DFT results

compound	symmetry	functional	result
CeZnB5O10	P21/c	r2SCAN+U	magnetization M 0.1 μ_B/atom
intermetallic Y3RhPt2In3	P-62m	r²SCAN	G 32.1 GPa; E-modulus 87.5 GPa; Poisson's coefficient ν 0.36; density 9.48 g cm⁻³; K 107 GPa; universal anisotropy index A^U 0.83